Calculated properties

transition-state theory on r2SCAN+rVV10 predicts that tetraisopropoxohafnium adsorbed on bare Cu(111) (1.48 nm² cell) has an activation energy for molecular desorption from the Arrhenius equation at 250 °C of 1.96 eV, a log10 of the frequency factor for molecular desorption in s⁻¹ at 250 °C of 19.8, a log10 of the rate coefficient for molecular desorption in s⁻¹ at 150 °C of -3.6, a log10 of the rate coefficient for molecular desorption in s⁻¹ at 250 °C of 0.9, a log10 of the rate coefficient for molecular desorption in s⁻¹ at 350 °C of 3.9 and a log10 of the rate coefficient for molecular desorption in s⁻¹ at 450 °C of 6.1.

rev-vdW-DF2//PBE0-D3(BJ) gives the gas-phase reaction Ir(MeCp)(chd) → Ir(cyclo[CH2CHCHCHCHCH])(MeCp) + H (chd: 1,3-cyclohexadiene) (remark: not checked against measurements) a reaction enthalpy ΔrH at T = 298 K of 362.8 kJ/mol.